{"formula": "V4Ga2O9", "sg": "P-3c1", "xc": "r²SCAN", "K0 [GPa]": 227}
{"formula": "Mn23CaF48", "sg": "P1", "xc": "r²SCAN+U", "K0 [GPa]": 76}
{"formula": "BiInS2", "sg": "P21/m", "xc": "r²SCAN+rVV10", "K0 [GPa]": 47}
{"formula": "ZrY4Si3", "sg": "P-31m", "xc": "r²SCAN", "K0 [GPa]": 81}